| Compound | Symmetry | Functional | Energy of mixing from RuPd2O6 and RuPt2O6 in the P-31m structure [meV/atom] | Poisson's ratio (Hill average) |
|---|---|---|---|---|
| O₆PdPtRu | P312 | rVV10 | -3.068 | 0.281 |